First-principles data

Crystal; Case; Functional; Remark; SD over atoms of the Zn 1s chemical shift (initial state) [eV]; Most negative initial-state Zn 1s XPS chemical shift from the mean binding energy [eV]; Maximum initial-state Zn 1s binding-energy shift relative to the mean over these atoms [eV]
amorphous In-Ga-Zn oxide (In:Ga:Zn = 3:2:1); 12 Zn atoms, defect-free, quenched sample 8; DFT-r2SCAN; "not checked against measurements; a learned potential made the glass"; 0.29; -0.73; 0.35